First-principles data

With HSE06 hybrid DFT, we obtain for WNbMo4 (P-3m1, no. 164) a C44 of 157.0 GPa, a Poisson's ratio (Voigt–Reuss–Hill average) of 0.297, a polycrystalline longitudinal sound velocity of 6.232 km s⁻¹, a polycrystalline transverse sound velocity of 3.350 km s⁻¹ and an elastic Debye temperature θ_D of 443.5 K.
With r2SCAN meta-GGA, we obtain for HfZrIr2As2 (P-4m2, no. 115) a mean atomic volume of 19.0 Å³ per atom.
With r²SCAN+rVV10, we obtain for Ba2Rh2Zn (R-3m, no. 166) (remark: doubtful) an average DOS within approximately ±0.2 eV of the Fermi level of 0.628 states/eV per atom.
Calculations on Hf2Ta2CN3 (P4mm, no. 99) with PET-OMat-S (machine-learned potential) yield a K_0 of 272 GPa.
With PET-OMAD-S (machine-learned potential), we obtain for Hf2SnTe3H6 (Cm, no. 8) a mean atomic volume of 14.4 Å³ per atom.
Calculations on AlGa2As2Sb (P3m1, no. 156) with DFT-LDA yield a mean atomic volume of 24.5 Å³ per atom.
Calculations on Ta2Nb2Au (C2/m, no. 12) with DFT (PBEsol) yield a polycrystalline longitudinal sound velocity of 4.475 km s⁻¹, a polycrystalline transverse sound velocity of 2.116 km s⁻¹ and an elastic Debye temperature θ_D of 273.1 K.
With DFT (PBEsol), we obtain for In3AlNAs3 (Cm) a theoretical E_g of 0.00 eV.
Calculations on Mg2Pb3 (R-3m, no. 166) with HSE06 hybrid DFT yield an average DOS within approximately ±0.2 eV of the Fermi level of 0.429 states/eV per atom.
With HSE06 hybrid DFT, we obtain for Y2PtZn (P4/mmm, no. 123) a theoretical E_g of 0.00 eV.
Calculations on B19 TiPt (Pmma, no. 51) with DFT-LDA yield an average DOS within approximately ±0.2 eV of the Fermi level of 1.029 states/eV per atom and a mean carrier speed at the Fermi energy of 3.318 10⁵ m/s.
Calculations on HfInTe2 (R-3m, no. 166) (same cell size and shape as HfInSe2) with DFT-LDA yield an average DOS within approximately ±0.2 eV of the Fermi level of 0.472 states/eV per atom and a mean carrier speed at the Fermi energy of 6.800 10⁵ m/s.
Calculations on Sc2YAlN4 (P3m1, no. 156) with DFT (PBEsol) yield a mean atomic volume of 13.6 Å³ per atom.
With HISS, we obtain for Ba4MgIn (P4/mmm, no. 123) a mean atomic volume of 49.8 Å³ per atom.
With rSCAN, we obtain for Ta3Mn (P4/mmm) an average DOS within approximately ±0.2 eV of the Fermi level of 0.994 states/eV per atom and a mean carrier speed at the Fermi energy of 4.538 10⁵ m/s.
With DFT (PBEsol), we obtain for MgCd5Te6 (C222, no. 21) (+1.5% [010]/[001] shear strain) (remark: without LO-TO splitting) a highest Γ-point phonon frequency of 248 1/cm.
Calculations on Mg3CuAl3Ge2 (P-62m, no. 189) with PET-MAD-S 1.6 (machine-learned potential) yield a K_0 of 68 GPa.
Calculations on CuAgHgSnSe2Te2 (C2, no. 5) (under biaxial strain of +1.6% in the (010) plane, other dimensions fixed) with r2SCAN meta-GGA yield a theoretical E_g of 0.00 eV.
With r2SCAN meta-GGA, we obtain for BaCaZnBi2 (Cmc21) a formation energy from the elements of -0.88 eV/atom.
With MACE-MPA-0 (machine-learned potential), we obtain for Ce2TiAlO6 (R-3) (remark: doubtful: the cell is unstable against strain in DFT) a C44 of 69.83 GPa, a Poisson's ratio (Voigt–Reuss–Hill average) of 0.347, a polycrystalline longitudinal sound velocity of 6.326 km s⁻¹, a polycrystalline transverse sound velocity of 3.063 km s⁻¹ and an elastic Debye temperature θ_D of 454.0 K.
With HSE06 hybrid DFT, we obtain for La2Sc2Ge2N (I4/mmm, no. 139) a mean atomic volume of 22.1 Å³ per atom.
With DFT (PBEsol), we obtain for Hf3C2N (P-3m1) a wavenumber of the lowest-lying optical phonon at the Brillouin zone centre (negative if imaginary) of 104.4 1/cm, a 300 K lattice-scattering resistivity in the basal plane of 8.579 uOhm cm, a c-axis electron-phonon resistivity at 300 K of 13.56 uOhm cm, a λ_ep of 0.276 and an electronic mean free path ℓ at 300 K of 16.37 nm.
Calculations on InGa3P3As (Amm2, no. 38) (-1% strain applied along the [001] axis) with r2SCAN meta-GGA (remark: without LO-TO splitting) yield a highest Γ-point phonon frequency of 365 1/cm.
Calculations on InAl2P2Sb (I-4m2, no. 119) (at 2 GPa) with BEEF-vdW yield a mean atomic volume of 25.0 Å³ per atom.